DFT results

Q: What does MS0 give for the (001) surface of tetragonal YC2 (I4/mmm) (12.3 Å film) (remark: doubtful: it includes the strain energy of another functional's geometry)?
A: The surface energy per unit area is 1.05 J m-2.

Task: estimate the r2SCAN+rVV10 result for the (100) face of orthorhombic TiCoGeSi (Pmn2_1) (3.8 Å film).
Answer: work function 4.71 eV

Q: What does WC give for trigonal Ba6As4BiSb (P31m) (remark: doubtful: it includes the strain energy of another functional's geometry)?
A: The ΔE_f is -1.02 eV/atom.

Task: estimate the DFT-LDA result for a sheet of Bi5SbSe3Te6 (remark: doubtful).
Answer: electron affinity (EA) 5.04 eV

Q: What does r2SCAN meta-GGA give for monoclinic Rb2SrZn2Se4 (C2/m)?
A: The ΔE_f is -1.39 eV/atom.

Task: estimate the vdW-DF-C09 result for La incorporated on the Y sublattice (La_Y) (next to 10 Ga and 3 Ni) in orthorhombic Y2RuNiGa4 (Amm2) (1 in 8) (remark: doubtful: it includes the strain energy of another functional's geometry).
Answer: substitutional energy 0.54 eV

Task: estimate the r2SCAN meta-GGA result for monoclinic VSiO3 (C2/c) (remark: not the ground state).
Answer: cell volume per atom 10.6 A^3/atom

Q: What does DFT (PBEsol) give for Y4Ni2SiGe3 (Cm)?
A: The theoretical density is 6.282 g cm⁻³, the mean nearest-neighbor separation is 2.600 Å, the lattice parameter a is 10.27 Å, the unit cell dimension b is 4.168 Å, the c lattice constant is 10.05 Å and the lattice angle β of the conventional cell is 117.8 °.

Q: What does r2SCAN meta-GGA give for the (101) face of tetragonal Ru2ZnAl3 (P4/mmm) (8.7 Å film)?
A: The computed electronic band gap is 0.00 eV.

Task: estimate the r2SCAN+D3(BJ) result for a neutral Ti-on-Ru antisite defect (Ti_Ru) (next to 1 Nb and 7 Ti) in orthorhombic Ti5NbRu6 (Immm) (24-atom cell, from the pure elements).
Answer: formation enthalpy 1.49 eV

Q: What does SCAN+rVV10 give for a neutral Ba-site vacancy (V_Ba) in rhombohedral BaZnCr2O8 (R-3) (48-atom cell, from the pure elements) (remark: doubtful: it includes the strain energy of another functional's geometry)?
A: The formation enthalpy is 11.92 eV.

Q: What does DFT (PBEsol) give for tetragonal Mn2Co5RhAl8 (I4/mmm)?
A: The theoretical density is 6.351 g cm⁻³, the mean nearest-neighbor separation is 2.466 Å, the lattice parameter a is 4.021 Å, the c lattice constant is 23.40 Å, the Co–neighbour distance averaged over the 8 closest atoms is 2.460 Å and the Rh–neighbour distance averaged over the 8 closest atoms is 2.503 Å.